We ran DFT-PBEsol on IrNi3Ge2Si2 (Pm) and found that its DOS within ~0.2 eV of EF is 0.285 states/eV per atom.
When WMoSe6 (P4/mmm) is calculated with DFT (LDA) (remark: doubtful), the DOS within ~0.2 eV of EF is 0.679 states/eV per atom.
When NaAuZnO2 (I4mm) (at p = 7.5 GPa) is calculated with DFT-PBE, the DOS within ~0.2 eV of EF is 0.136 states/eV per atom.
We ran PBEsol+SOC on Ag6ZnSn (Pmm2) (at p = 2.5 GPa) and found that its DOS within ~0.2 eV of EF is 0.328 states/eV per atom.
When RhCo (P3m1) (under biaxial strain of -1.2% in the (0001) plane) is calculated with DFT-PBEsol, the DOS within ~0.2 eV of EF is 1.219 states/eV per atom, the average Fermi velocity is 3.112 10⁵ m/s, the spin polarization near the Fermi level is -9.63 %, the maximum spin magnetic moment on a single atom is 1.625 μB, the ΔE vs. the undeformed cell is 6.447 meV per atom and the mean in-plane stress σ∥ (positive = tensile) is -7.157 GPa.
When a 2D slab of germanium (Ge) is calculated with GFN1-xTB (tight binding), the DOS within ~0.2 eV of EF is 0.080 states/eV per atom.
When NbVN2 (Pmma) (+1.5% biaxial strain in the (010) plane) is calculated with rev-vdW-DF2, the DOS within ~0.2 eV of EF is 0.304 states/eV per atom.
When CuGa (P4/mmm) is calculated with DFT-PBEsol, the DOS within ~0.2 eV of EF is 0.334 states/eV per atom.
We ran DFT-PBE on copper silver sulfide (AgCuS) (P4/nmm) (at p = 4 GPa) (remark: doubtful) and found that its DOS within ~0.2 eV of EF is 0.075 states/eV per atom.
When Ag3CdNiSe4 (P-43m) is calculated with DFT-PBE, the DOS within ~0.2 eV of EF is 0.706 states/eV per atom, the spin polarization near the Fermi level is 6.51 % and the maximum spin magnetic moment on a single atom is 0.670 μB.
When GeZnSeTe (P-6m2) is calculated with DFT (LDA) (remark: doubtful), the DOS within ~0.2 eV of EF is 0.148 states/eV per atom.
We ran rev-vdW-DF2 on L12 TiZn3 and found that its DOS within ~0.2 eV of EF is 0.809 states/eV per atom, its average Fermi velocity is 3.470 10⁵ m/s, its GH is 44.81 GPa, its polycrystalline Young's modulus (Hill) is 117.5 GPa, its elastic constant C11 is 130.5 GPa and its elastic constant C12 is 90.87 GPa.
We ran DFT (LDA) on O3-NaVS2 (R-3m) and found that its DOS within ~0.2 eV of EF is 1.096 states/eV per atom, its average Fermi velocity is 0.814 10⁵ m/s, its spin polarization near the Fermi level is 96.50 % and its maximum spin magnetic moment on a single atom is 1.769 μB.
We ran DFT-PBEsol on TiTa2 (Fd-3m) and found that its DOS within ~0.2 eV of EF is 1.999 states/eV per atom, its spin polarization near the Fermi level is -23.17 % and its maximum spin magnetic moment on a single atom is 0.413 μB.
When Li2AgNbO4 (P-6m2) is calculated with DFT-PBE, the DOS within ~0.2 eV of EF is 0.203 states/eV per atom.
We ran LAK on TiZrN2 (P-6m2) and found that its DOS within ~0.2 eV of EF is 0.296 states/eV per atom and its average Fermi velocity is 4.759 10⁵ m/s.
We ran DFT-PBE on a 2D slab of ReSSe (cell parameters taken from WSSe) and found that its DOS within ~0.2 eV of EF is 1.301 states/eV per atom.
When Au2Ge2S5 (P-3m1) is calculated with DFT-r2SCAN (remark: doubtful), the DOS within ~0.2 eV of EF is 0.506 states/eV per atom.
We ran optB88-vdW on Sb3GaAs4 (P3m1) (at p = 2 GPa) and found that its DOS within ~0.2 eV of EF is 0.280 states/eV per atom.
When α-elemental bismuth (uniaxially strained by +3% along [1-100]) is calculated with PW91 (remark: doubtful: this method may have relaxed the cell to another structure than the given one), the DOS within ~0.2 eV of EF is 0.088 states/eV per atom, the ΔE vs. the undeformed cell is 2.483 meV per atom and the uniaxial stress σ (positive in tension) is 0.033 GPa.
We ran DFT-r2SCAN on Ba2RuNbO6 (P4/mmm) and found that its DOS within ~0.2 eV of EF is 0.203 states/eV per atom and its maximum spin magnetic moment on a single atom is 0.924 μB.
We ran DFT-PBEsol on Fe3Co3Ga2C (P4mm) (under biaxial strain of -0.5% in the (001) plane) and found that its DOS within ~0.2 eV of EF is 0.720 states/eV per atom, its spin polarization near the Fermi level is -62.90 % and its maximum spin magnetic moment on a single atom is 2.447 μB.
We ran DFT-r2SCAN on BaCdVO4 (I4mm) and found that its DOS within ~0.2 eV of EF is 0.332 states/eV per atom, its spin polarization near the Fermi level is 98.10 % and its maximum spin magnetic moment on a single atom is 0.981 μB.
We ran DFT-PBE on BaCaSb4 (Pm) (remark: doubtful) and found that its DOS within ~0.2 eV of EF is 0.234 states/eV per atom.
When Ti2MoMn (P2/m) is calculated with DFT-PBE, the DOS within ~0.2 eV of EF is 1.218 states/eV per atom and the average Fermi velocity is 3.285 10⁵ m/s.
We ran DFT-r2SCAN on PdSb4 (Ccce) and found that its DOS within ~0.2 eV of EF is 0.597 states/eV per atom.
We ran DFT-r2SCAN on a 2D slab of niobium(IV) selenide (NbSe2) and found that its DOS within ~0.2 eV of EF is 0.898 states/eV per atom.
We ran DFT-PBEsol on B2 CuPd (+2% equibiaxial strain in (001), other strain components zero) (remark: doubtful) and found that its DOS within ~0.2 eV of EF is 0.712 states/eV per atom.
We ran DFT (LDA) on WAlN2 (P63/mmc) and found that its DOS within ~0.2 eV of EF is 0.316 states/eV per atom.
We ran DFT-r2SCAN on NaAlNb2O6 (P4/mmm) (at 10 GPa) and found that its DOS within ~0.2 eV of EF is 0.169 states/eV per atom.
When a 2D slab of NbSnSe4 (cell parameters taken from NbSnS4) is calculated with WC, the DOS within ~0.2 eV of EF is 0.428 states/eV per atom.
We ran AM05 on body-centered cubic iridium and found that its DOS within ~0.2 eV of EF is 1.931 states/eV per atom, its average Fermi velocity is 3.565 10⁵ m/s, its spin polarization near the Fermi level is -7.66 %, its maximum spin magnetic moment on a single atom is 0.367 μB and its energy relative to fcc is 684.3 meV per atom.